| formula | symmetry | theory | result |
|---|---|---|---|
| orthorhombic Sc4ZrIn intermetallic | Pmmm | r2SCAN meta-GGA | energy of formation -0.17 eV/atom |
| trigonal silver rhodium molybdenum oxide (AgRhMo2O8) | P-3m1 | r2SCAN + spin-orbit coupling | valence spin splitting 0.00 meV; valence spin splitting coefficient α 0.00 eV Å; conduction spin splitting 0.00 meV; conduction spin splitting coefficient α 0.00 eV Å |
| orthorhombic francium copper antimonide (Fr2CuSb) | Cmcm | r2SCAN+rVV10 | mean Bader charge (Fr) 0.68 e; mean Bader charge (Cu) -0.26 e; mean Bader charge (Sb) -1.09 e |
| monoclinic Mg2CuGa intermetallic | P2_1/m | r2SCAN meta-GGA | electrons per atom (filled shells, Cu 3d) 9.8; band centre from the Fermi level (filled shells, Cu 3d) -3.49 eV; electrons per atom (filled shells, Ga 4s) 1.6; band centre from the Fermi level (filled shells, Ga 4s) -6.55 eV; electrons per atom (filled shells, Ga 4p) 3.4; band centre from the Fermi level (filled shells, Ga 4p) -2.85 eV |